Simulation summary

Within DFT (PBE), LiCaCu4 (Cmmm, #65) is found to have a lattice constant a of 5.035 Å, a lattice constant b of 9.250 Å, a lattice constant c of 4.174 Å, a density of 5.145 g/cm³, a mean distance to the nearest neighbour of 2.600 Å and a shortest distance from Cu to its first shell of neighbours of 2.512 Å.

AlN (aluminum nitride) (-1.6% equibiaxial strain in (0001)) was studied in DFT (LDA), where its lattice constant a equals 3.045 Å, its lattice constant c equals 5.001 Å, its density equals 3.390 g/cm³, its mean distance to the nearest neighbour equals 1.862 Å, its shortest distance from Al to its first shell of neighbours equals 1.862 Å and its longest distance from Al to its first shell of neighbours equals 1.886 Å. When unstrained AlN (wurtzite, P63mc) is measured, a = 3.11, c = 4.98 Å (298 K, ultrafine powder, X-ray diffraction) and the density is 3.26 g/cm³ (300 K).

Within DFT (PBEsol), Ti4CN3 (Pm-3m, #221) (at a pressure of 10 GPa) is found to have a lattice constant a of 4.180 Å, a density of 5.582 g/cm³, a mean distance to the nearest neighbour of 2.090 Å, a shortest distance from C to its first shell of neighbours of 2.090 Å, a longest distance from C to its first shell of neighbours of 2.090 Å and a change in volume of -3.140 %.

Ni6WO12 (R-3) was studied in PBE+U, where its lattice constant a equals 9.124 Å and its lattice constant c equals 8.120 Å.

TiIrSi2 (Pmc2_1, #26) was studied in DFT (PBEsol), where its lattice constant a equals 3.820 Å, its lattice constant b equals 4.641 Å, its lattice constant c equals 6.274 Å, its density equals 8.846 g/cm³ and its mean distance to the nearest neighbour equals 2.392 Å.

Within PBE+U, Eu2SrWO6 (I4/m, #87) is found to have a lattice constant a of 5.954 Å and a lattice constant c of 8.660 Å.

Within PBE+D3(BJ), MoVS2Se2 (P3m1) is found to have a lattice constant a of 3.214 Å, a lattice constant c of 12.13 Å, a density of 5.645 g/cm³, a mean distance to the nearest neighbour of 2.415 Å, a shortest distance from S to its first shell of neighbours of 2.339 Å and a longest distance from S to its first shell of neighbours of 2.402 Å.

Within DFT (PBEsol), PtPd4 (R-3m, #166) is found to have a lattice constant a of 2.743 Å, a lattice constant c of 33.68 Å, a density of 14.09 g/cm³, a mean distance to the nearest neighbour of 2.739 Å, a shortest distance from Pd to its first shell of neighbours of 2.738 Å and a longest distance from Pd to its first shell of neighbours of 2.761 Å.

Within DFT (PBE), HgCd3S3Se (P3m1, #156) is found to have a lattice constant a of 4.254 Å, a lattice constant c of 13.90 Å, a density of 5.435 g/cm³ and a mean distance to the nearest neighbour of 2.592 Å.

Within DFT (PBEsol), Ba4Zr3SnO12 (P4/mmm, #123) (+2% equibiaxial strain in (001)) is found to have a lattice constant a of 4.256 Å, a lattice constant c of 16.45 Å, a density of 6.318 g/cm³, a mean distance to the nearest neighbour of 2.259 Å, a shortest distance from Ba to its first shell of neighbours of 2.927 Å and a longest distance from Ba to its first shell of neighbours of 3.010 Å.

hexagonal yttrium oxide (P-3m1, #164) (+1% equibiaxial strain in (0001)) was studied in DFT (PBE), where its lattice constant a equals 3.705 Å, its lattice constant c equals 5.834 Å, its density equals 5.408 g/cm³, its mean distance to the nearest neighbour equals 2.294 Å, its shortest distance from Y to its first shell of neighbours equals 2.220 Å and its longest distance from Y to its first shell of neighbours equals 2.590 Å. Measurements on unstrained Y2O3 (cubic, Mn2O3 type, Ia-3) find a density of 5.01 g/cm³ (X-ray cell dimensions).

In4NPAs2 (Pm) (+1.2% uniaxial strain along [010]) was studied in DFT (PBE), where its lattice constant a equals 6.737 Å, its lattice constant b equals 4.165 Å, its lattice constant c equals 7.141 Å, its density equals 5.421 g/cm³, its mean distance to the nearest neighbour equals 2.419 Å and its shortest distance from In to its first shell of neighbours equals 2.208 Å.